Calculated properties

1. HfPd [Pm-3m]: r²SCAN theoretical density 13.06 g/cm3, decomposition energy (negative if stable) 87 meV atom⁻¹, crystal binding energy relative to isolated atoms 5.83 eV atom⁻¹, electronic density of states at the Fermi level N(EF) 0.83 per eV per atom
2. Nb3TcH8 [Pm-3m]: r²SCAN theoretical density 7.07 g/cm3, decomposition energy (negative if stable) 20 meV atom⁻¹, crystal binding energy relative to isolated atoms 3.88 eV atom⁻¹, electronic density of states at the Fermi level N(EF) 0.30 per eV per atom
3. CuZnAl [P-3m1]: r²SCAN theoretical density 6.42 g/cm3, decomposition energy (negative if stable) 138 meV atom⁻¹, crystal binding energy relative to isolated atoms 3.01 eV atom⁻¹, electronic density of states at the Fermi level N(EF) 0.30 per eV per atom
4. Re₃Tc [Pm-3m]: LDA theoretical density 19.13 g/cm3, electronic density of states at the Fermi level N(EF) 0.92 per eV per atom
5. ThNI [P4/nmm]: r2SCAN+rVV10 theoretical density 7.92 g/cm3, decomposition energy (negative if stable) -370 meV atom⁻¹, crystal binding energy relative to isolated atoms 6.26 eV atom⁻¹
6. MgCrMoO4 [P-4m2]: r2SCAN+U theoretical density 5.00 g/cm3, decomposition energy (negative if stable) 10 meV atom⁻¹
7. Na₇CdBC₅₇ [P1]: GGA-PBEsol theoretical density 2.16 g/cm3, electronic density of states at the Fermi level N(EF) 0.24 per eV per atom
8. CoInO₃ [R3c]: r2SCAN+U theoretical density 7.17 g/cm3, decomposition energy (negative if stable) 114 meV atom⁻¹
9. Ba₂NiPtN₂ [P4₂/mnm]: r²SCAN theoretical density 7.81 g/cm3, crystal binding energy relative to isolated atoms 4.66 eV atom⁻¹, electronic density of states at the Fermi level N(EF) 0.354 per eV per atom
10. zirconium monohydride [P4/nmm]: vdW-DF3-opt2 theoretical density 5.89 g/cm3, decomposition energy (negative if stable) 88 meV atom⁻¹, electronic density of states at the Fermi level N(EF) 0.60 per eV per atom
11. NaGaTe₂ [I-42d]: r²SCAN theoretical density 4.26 g/cm3, decomposition energy (negative if stable) 5 meV atom⁻¹, crystal binding energy relative to isolated atoms 2.83 eV atom⁻¹
12. LaRhAsO [P4/nmm]: r²SCAN theoretical density 7.56 g/cm3, decomposition energy (negative if stable) -98 meV atom⁻¹, crystal binding energy relative to isolated atoms 5.94 eV atom⁻¹, electronic density of states at the Fermi level N(EF) 0.38 per eV per atom
13. PbPd₂Te₆ [P-3m1]: r²SCAN theoretical density 7.96 g/cm3, crystal binding energy relative to isolated atoms 2.99 eV atom⁻¹, electronic density of states at the Fermi level N(EF) 0.452 per eV per atom
14. ScBrO2 [R-3m]: r²SCAN theoretical density 4.39 g/cm3, decomposition energy (negative if stable) 230 meV atom⁻¹, crystal binding energy relative to isolated atoms 4.94 eV atom⁻¹
15. Mg₄HfAl₃B₄ [P-6m2]: r²SCAN theoretical density 3.78 g/cm3, decomposition energy (negative if stable) 76 meV atom⁻¹, crystal binding energy relative to isolated atoms 4.31 eV atom⁻¹, electronic density of states at the Fermi level N(EF) 0.26 per eV per atom
16. K₂Pd₂In [P4/nmm]: r²SCAN theoretical density 3.36 g/cm3, decomposition energy (negative if stable) 60 meV atom⁻¹, crystal binding energy relative to isolated atoms 2.74 eV atom⁻¹, electronic density of states at the Fermi level N(EF) 0.50 per eV per atom